At the r2SCAN level, the antifluorite lithium sulfide(3 3 1) surface shows a surface energy of 0.53 J/m².
According to r2SCAN, the rhombohedral HfTiFe3Ga(01-15) surface [R3m] has a surface energy of 2.29 J/m².